{"formula": "PtSrBaBr", "sg": "P2₁/m", "xc": "r2SCAN", "average distance from the Br site to its 6 nearest neighbors [Å]": 3.454}